[RPBE] Si at the Σ11 (332)[1-10] symmetric tilt grain boundary in bcc W, 1.06 solute atoms per nm² (remark: the same calculation in r2SCAN missed its lab check): segregation energy at the most stable site, relative to the most stable site in bulk W (negative = bound) = -1.16 eV